Calculated properties

Calculations on a Hf atom occupying a Ca lattice site (Hf_{Ca}) (next to 3 Ca, 1 Mg and 12 Pd) in rhombohedral Ca3MgPd8 [R3m, no. 160] (substituted fraction x = 1/12) with r2SCAN yield a N(E) within ~0.4 eV of EF of 0.556 states/eV per atom.
Calculations on monoclinic NbV3As4Te4 [C2, no. 5] with r2SCAN yield an average bond length from Nb to its 9 closest atoms of 2.812 Å and an average bond length from V to its 9 closest atoms of 2.779 Å.
Calculations on Ca5YAg3 [Amm2] with HSE06 (remark: doubtful: it includes the strain energy of another functional's geometry) yield a formation energy per atom of -0.15 eV/atom.
Calculations on a (100)-oriented orthorhombic Sr2IrO3 surface [Immm, no. 71] (film 5.5 angstroms in thickness) with r2SCAN+D3(BJ) yield a N(E) within ~0.2 eV of EF of 0.568 states/eV per atom.